DFT results

According to r2SCAN on HSE06 geometries, a complex of an interstitial H atom and substitutional Ti on the Si site in β-silicon nitride (charge -2, spin 1/2, about Cs symmetry, nucleus: N with 2 Si at 1.69 Å and 1 Ti at 2.07 Å, 2.07 Å from the atom with the most spin) (remark: in a test radical the isotropic part was over 25% off the all-electron value) has an isotropic ¹⁴N hfcc of -4.04 MHz and a ¹⁴N dipolar HFCC A_dip (A∥ = A_iso + 2A_dip) of -0.56 MHz.